Within PET-MAD-S 1.6+D3(BJ) (machine-learned potential), BiSbSe3 (Cm) is found to have a lowest zone-center optical phonon frequency (negative if imaginary) of 43.60 cm⁻¹.

Mg3S2Se (P-3m1) was studied in DFT (LDA), where its lowest zone-center optical phonon frequency (negative if imaginary) equals 115.3 cm⁻¹ and its mean electronic dielectric constant ε∞ equals 5.888.

Within MACE-MPA-0 (machine-learned potential), CoPt2NiSi4 (Pm) is found to have a lowest zone-center optical phonon frequency (negative if imaginary) of 87.68 cm⁻¹.

Within PW91, CdMgSTe (P3m1) ((0001) biaxial strain, ε = +1%) is found to have a lowest zone-center optical phonon frequency (negative if imaginary) of 42.47 cm⁻¹.

A freestanding sheet of MoWS2Se2 (biaxial strain ε∥ = +0.75%) was studied in PET-OMat-S (machine-learned potential), where its lowest zone-center optical phonon frequency (negative if imaginary) equals 111.4 cm⁻¹.

Al3Ga2BN6 (P3m1) was studied in PET-OMAD-S (machine-learned potential), where its lowest zone-center optical phonon frequency (negative if imaginary) equals 94.41 cm⁻¹.

A freestanding sheet of W4S3O5 was studied in DFT-r2SCAN, where its lowest zone-center optical phonon frequency (negative if imaginary) equals 154.4 cm⁻¹.

Within Stillinger-Weber (force field), ZnCdSeTe (R3m) (uniaxial strain ε = +0.5% along [1-100]) is found to have a lowest zone-center optical phonon frequency (negative if imaginary) of 68.85 cm⁻¹.

MoNi6Si6 (P6/mmm) ((0001) biaxial strain, ε = +1.2%) was studied in MACE-MPA-0 (machine-learned potential), where its lowest zone-center optical phonon frequency (negative if imaginary) equals -61.23 cm⁻¹.

B2 MgAg (Pm-3m) (+1.5% biaxial strain in the (111) plane) was studied in SevenNet-0 (machine-learned potential), where its lowest zone-center optical phonon frequency (negative if imaginary) equals 160.5 cm⁻¹.

Within SevenNet-l3i5 (machine-learned potential), hexagonal Na3Sb (P6_3/mmc) ((11-20) biaxial strain, ε = +2.4%) is found to have a lowest zone-center optical phonon frequency (negative if imaginary) of 38.77 cm⁻¹.

Within PET-OMAD-S (machine-learned potential), Y6AlC2Pb (P4/mmm) is found to have a lowest zone-center optical phonon frequency (negative if imaginary) of 73.72 cm⁻¹.

Within SevenNet-l3i5 (machine-learned potential), SiGe (Pmma) (at 1.5 GPa) is found to have a lowest zone-center optical phonon frequency (negative if imaginary) of 114.8 cm⁻¹.

Within DFT (LDA), BN (P-6m2) (uniaxial strain ε = -0.5% along [11-20]) is found to have a lowest zone-center optical phonon frequency (negative if imaginary) of 63.65 cm⁻¹.

In2Sn2Au (C222) was studied in SevenNet-l3i5 (machine-learned potential), where its lowest zone-center optical phonon frequency (negative if imaginary) equals 25.63 cm⁻¹.

NiAg (R-3m) was studied in EAM (force field), where its lowest zone-center optical phonon frequency (negative if imaginary) equals 94.12 cm⁻¹.

wurtzite CdSe (P63mc) (+0.75% shear strain between [11-20] and [1-100]) was studied in DFT-PBEsol, where its lowest zone-center optical phonon frequency (negative if imaginary) equals 33.32 cm⁻¹.

Within PET-MAD-S 1.6 (machine-learned potential), Al2Ga5InP8 (Cm) is found to have a lowest zone-center optical phonon frequency (negative if imaginary) of 57.10 cm⁻¹.

wurtzite InP (P6_3mc) (uniaxial strain ε = +3% along [0001]) was studied in revPBE, where its lowest zone-center optical phonon frequency (negative if imaginary) equals 55.39 cm⁻¹.

Within PET-OMat-S (machine-learned potential), a freestanding sheet of TaS2 (biaxial strain ε∥ = -2%) is found to have a lowest zone-center optical phonon frequency (negative if imaginary) of 229.8 cm⁻¹.

Within DFT (LDA), ZrSi (Cmmm) is found to have a lowest zone-center optical phonon frequency (negative if imaginary) of 107.8 cm⁻¹.

Within DFT (LDA), Ta4GeC3 (P-43m) (+1.5% uniaxial strain along [001]) is found to have a lowest zone-center optical phonon frequency (negative if imaginary) of 96.01 cm⁻¹.

Al2InP3 (P3m1) (under an applied pressure of 4 GPa) was studied in DFT-PBE, where its lowest zone-center optical phonon frequency (negative if imaginary) equals 59.41 cm⁻¹ and its mean electronic dielectric constant ε∞ equals 8.751.

Within SevenNet-0 (machine-learned potential), Nb2ZrPb3O9 (Cmmm) is found to have a lowest zone-center optical phonon frequency (negative if imaginary) of -95.64 cm⁻¹.